First-principles data

| crystal | space group | functional | remark | result |
|---|---|---|---|---|
| (011̄2)-oriented MnCo₃Si₄ surface | R3, #146 | DFT-r2SCAN | - | surface energy 1.92 J/m2 |
| (100)-oriented Ca₃BiO surface | Pm3̄m, #221 | r2SCAN+rVV10 | - | surface energy 0.25 J/m2 |
| Mn3WS6 | R3 | DFT-r2SCAN | - | density 4.79 g/cm³; energy above competing phases 167 meV/atom; cohesive energy 4.33 eV/atom |
| ZrAgCd | P6₃/mmc, #194 | DFT-r2SCAN | - | density 8.63 g/cm³; energy above competing phases 55 meV/atom; cohesive energy 3.28 eV/atom; states at Fermi level 0.57 per eV per atom |
| RbNdTe₂ | R3̄m, #166 | DFT-HSE06 | 4f levels left out | calculated band gap 1.91 eV |
| ZnAl2O4 spinel | Fd-3m | HSE06 with spin-orbit coupling | - | calculated band gap 5.98 eV |
| NiIr2 | I4/mmm | DFT-r2SCAN | - | magnetic moment 0.00 μB/atom |
| Y3Si2 | P4/mbm | DFT-r2SCAN | - | shear modulus 57 GPa; Young's modulus 138 GPa |
| Rb₂₄La₇TiSb₁₆O₄₈ | C2/m, #12 | DFT-HSE06 | - | calculated band gap 2.25 eV |
| Ba₂BiInS₅ | Cmc2₁, #36 | DFT-r2SCAN | - | bulk modulus 43 GPa |
| (112̄0)-oriented Li₂Sr₂Ni₁₅ surface | R3̄m, #166 | DFT-r2SCAN | - | surface energy 1.70 J/m2 |
| LaAl12 | I4/mmm | DFT-r2SCAN | - | volume 17.7 Å³/atom |
| ordered ZnSe₀.₂₅S₀.₇₅ | P4̄3m, #215 | DFT-HSE06 | - | calculated least direct gap 3.03 eV |
| Nd₆₃Hf | Fm3̄m, #225 | DFT-r2SCAN | 4f moments left out | magnetic moment 0.00 μB/atom |
| (010)-oriented InGaTe₃ surface | Cc, #9 | r2SCAN+rVV10 | - | surface energy 0.41 J/m2 |
| ScRu2 | P63/mmc | DFT-r2SCAN | - | bulk modulus 205 GPa |